DFT results

AlMe2Cl adsorbed on β-Si3N4(10-10) with 4.5 NH2 and 4.5 NH per nm², molecular adsorption, coverage 0.76 nm⁻² by HSE06-D3//r2SCAN+rVV10 (remark: not checked against measurements) -> binding energy relative to ½ (Me2AlCl)2 in the gas phase (negative = more stable than the free molecule) -1.38 eV
clean Si(001)-2×1, reaction As2(g) → As2* (adsorption of a growth species), 2.36 nm² cell by RPBE//r2SCAN+rVV10 (remark: not checked against measurements) -> adsorption energy (negative values indicate binding) -3.12 eV
single H$_{2}$O molecule on a suspended graphene membrane with a nanopore left by one missing six-membered ring and 6 nitrogen atoms replacing the rim carbons by r2SCAN+rVV10 (remark: r2SCAN+rVV10 missed its lab check on the few such cases measured) -> E$_{ads}$ (physisorption, negative = bound) -0.600 eV, E$_{a}$ for membrane permeation (from the physisorbed state) 0.45 eV
H-terminated GaN(0001), reaction InCH3(g) → InCH3* (adsorption of a growth species), H on 3 of every 4 surface atoms, 1.05 nm² slab cell by RPBE//r2SCAN+rVV10 (remark: not checked against measurements) -> adsorption energy (negative values indicate binding) -1.37 eV
one Ar atom on free-standing graphene with a 21.8° tilt boundary of pentagons and heptagons by rev-vdW-DF2 on r2SCAN+rVV10 geometries (remark: r2SCAN+rVV10 missed its lab check on the few such cases measured) -> E$_{ads}$ (physisorption, negative = bound) -0.097 eV
adsorbed BH$_{3}$ on TMS-capped α-cristobalite SiO$_{2}$(101), 2.4 O-TMS/nm² and 2.4 OH/nm², molecular adsorption, coverage 0.61 nm⁻² by HSE06-D3//r2SCAN+rVV10 (remark: not checked against measurements; distant slab atoms move, so it may depend on the cell's size; one of several forms of this termination; at best metastable, as a reacted form is lower in r2SCAN+rVV10) -> binding energy relative to ½ B$_{2}$H$_{6}$ (negative = more stable than ½ B$_{2}$H$_{6}$) 0.25 eV
O adsorbed on Si-terminated CoSi$_{2}$(111), oxygen coverage of 2.0 nm⁻², most stable position by RPBE on rescaled rev-vdW-DF2 geometries (remark: the same calculation in rev-vdW-DF2 missed its lab check on pure metals; the thin clean slab is slightly more stable with its upper planes slid) -> binding energy of O on the surface with respect to gaseous H$_{2}$O − H$_{2}$ (negative when exothermic) 0.16 eV
Al(CH3)3 adsorbed on the bare Ti(0001) surface, molecular adsorption, coverage 0.84 nm⁻² by rev-vdW-DF2 (remark: the same calculation in r2SCAN+rVV10 missed its lab check; the program warned about an electronic state; at best metastable, as a reacted form is lower in r2SCAN+rVV10) -> E$_{ads}$ (vs. ½ Al2Me6) -2.05 eV